Calculated properties

SnCSi$_8$ in Cm, monoclinic by WC (remark: doubtful: it includes the strain energy of another functional's geometry) => ΔH$_f$ 0.17 eV/atom
Ti$_5$NbC$_2$As$_2$ in Amm2, orthorhombic by PET-MAD-S 1.6 (machine-learned potential) => ΔH$_f$ -0.99 eV/atom
Cs$_2$OsO$_4$ in I$\bar{4}$2m, tetragonal by DFT (PBEsol) => ΔH$_f$ -1.38 eV/atom
ScZrSnC in P63mc by r2SCAN+SOC (remark: doubtful: it includes the strain energy of another functional's geometry) => ΔH$_f$ -0.89 eV/atom